crystal  symmetry  functional  ρ_calc [g/cm3]  avg. NN distance r_NN [Å]  unit-cell parameter a [Å]  c-axis lattice parameter [Å]  average distance from the As site to its 3 nearest neighbors [Å]
hexagonal Sr2NiCuAs2  P-6m2  r²SCAN  5.647  2.673  4.138  8.869  2.389